We ran rSCAN on NaPt3B [P6/mmm, no. 191] and found that its average DOS within approximately ±0.4 eV of the Fermi level is 0.272 states/eV per atom.